Computed values

tetragonal Nb1 O4 V1 (I4_1md, no. 109), (110) facet, d_slab = 9.4 Å by DFT-HSE06 → magnetic moment per atom 0.33 μB/atom
monoclinic Nb1 O5 Ta1 (Pm, no. 6), neutral Ta vacancy, 28-atom supercell by DFT-PBE → mean outward displacement of first-shell atoms from the defect site 0.133 Å, max. displacement of host atoms 0.589 Å
HfWC (P3m1) by SevenNet-l3i5 (machine-learned potential) → elastic modulus C44 88.87 GPa, isotropic Poisson ratio (VRH) 0.346, polycrystalline longitudinal sound velocity 4.944 km s⁻¹, transverse sound velocity v_t of the polycrystalline aggregate 2.397 km s⁻¹, θ_D from elastic constants 331.4 K
tetragonal Mn1 Na1 P1 (P4/nmm, no. 129), (100) facet, d_slab = 9.4 Å by DFT-PBE → work function 3.13 eV
cubic Ru1 Si1 V1 (F-43m, no. 216), (110) facet, d_slab = 10.0 Å by PET-OMat-S (machine-learned potential) → surface energy γ 1.76 J/m^2
hexagonal Ge3 N8 Si3 (P-6, no. 174), Sb-for-Si substitution, 1/6 substitution by PET-OMat-S (machine-learned potential) → ΔE_sub 5.71 eV
cubic La3 Sn1 (Pm-3m, no. 221), Al-for-Sn substitution, 1/8 substitution by DFT-PBE → ΔE_sub 1.15 eV
Cd4S2SeTe (P3m1), Au substituting for Cd (next to 1 S and 3 Se), 1 in 16 by DFT-PBEsol → cell parameter a 4.234 Å, c 14.09 Å, relative change in mean atomic volume -0.950 %
Ti2Pt2GeSi (R3m) by AM05 → CBM effective mass 0.55 m_0
tetragonal Br7 Cl1 Li6 V1 (I4mm, no. 107) by DFT-r2SCAN → maximum local spin moment 2.658 μ_B, mixing energy relative to Li6VCl8 and Li6VBr8 in the Fm-3m structure 4.125 meV atom⁻¹
monoclinic As1 Nb2 P3 Ta2 (C2, no. 5), Si-for-P substitution (next to 4 Nb and 2 Ta), x_Si = 8.33% by DFT-PBEsol → average DOS within approximately ±0.4 eV of the Fermi level 0.262 states/eV per atom
Hf2 Se7 Te1 Ti1 Zr1, free-standing 2D crystal by DFT-PBE → work function 5.10 eV
orthorhombic zirconium orthogermanate (Cmmm, no. 65), (100) facet, d_slab = 6.5 Å by DFT-PBE (remark: doubtful: it includes the strain energy of another functional's geometry) → surface energy γ 0.54 J/m^2
Zn5S3Se2 (R3m) by PET-OMat-S (machine-learned potential) → volume per atom 21.5 Å³/atom
orthorhombic Co1 Ge2 Ni1 (Pmn2_1, no. 31) by CHGNet 0.3.0 (machine-learned potential) → volume per atom 13.4 Å³/atom
tetragonal barium manganese arsenide (I4/mmm, no. 139), neutral Ba vacancy, 25-atom supercell by DFT-PBE → average DOS within approximately ±0.4 eV of the Fermi level 0.380 states/eV per atom, cell spin magnetic moment 0.000 μ_B, maximum local spin moment 3.609 μ_B